Crystal & System & Method & Remark & Vertical photoionization energy (electron release from charge 0) [eV] \\
\hline
rutile TiO2 & missing O atom (VO), net spin 1 μB at charge +1 and 2 μB at charge 0 & HSE06 & depends on the cell's size; such energies were too low in their lab check & 1.16 \\